## perovskite-type SrZrO3 co-doped on the Zr sublattice with 1 Sc and 1 Nb per 8 formula units, space group P-1, lowest-energy configuration sampled, fully relaxed at zero pressure
r2SCAN+rVV10 results
remark: not checked against measurements
effective number of nearest neighbors around Zr: 6
max. Zr displacement from ideal site: 0.00 Å
average Nb bond length: 1.998 Å
shortest Nb bond length: 1.972 Å
effective number of nearest neighbors around Nb: 6
max. Nb displacement from ideal site: 0.00 Å

## perovskite BaZrO3 with 2 Nb for Zr and 1 Ba vacancy in 8 formula units, lowest arrangement found, stress-free, space group R-3m
r2SCAN+rVV10 results
remark: not checked against measurements
effective number of nearest neighbors around Zr: 5.9
max. Zr displacement from ideal site: 0.05 Å
average Nb bond length: 2.003 Å
shortest Nb bond length: 1.992 Å
effective number of nearest neighbors around Nb: 6
max. Nb displacement from ideal site: 0.01 Å

## antipolar orthorhombic Pbca ZrO2 with 3.12% uncompensated O vacancies on the O sites, epitaxially constrained to the polar phase's +2% biaxially strained (111) plane, in its own most stable orientation, Zr32O62 cell
r2SCAN+rVV10 results
effective coordination number around Zr: 6.5
average bond length of Zr: 2.161 Å
effective coordination number around O: 3.4
average bond length of O: 2.160 Å